At the r2SCAN+D3(BJ) level, Se-site I (next to 3 Ge) in SnGeS₂Se₂ (P3m1) (substitution level 1/8) shows a lattice parameter a of 3.648 Å, a cell length c of 12.42 Å, an average nearest-neighbor distance at the 3-coordinate dopant site of 2.936 Å and a volumetric strain based on volume per atom of 3.893 %. At the r2SCAN meta-GGA level, Ge substituting for Al in Y3AlN (Pm-3m) (1 in 7) shows a lattice parameter a of 4.759 Å, an average nearest-neighbor distance at the 12-coordinate dopant site of 3.361 Å and a volumetric strain based on volume per atom of -0.642 %.